Substitutional S on the O site adjacent to substitutional Cl on the O site in beta-gallium(III) oxide (charge +1, on the O site with 3 Ga at 1.84 to 1.94 Å, atom: Ga with 4 O at 1.90 to 2.07 Å, 1 S at 2.29 Å and 1 Cl at 2.47 Å, 2.3 Å from the defect) was studied in r2SCAN meta-GGA, where its Bader charge of Ga (ground state) equals 1.86 e and its change in the Bader charge of Ga (from the perfect crystal) equals -0.14 e.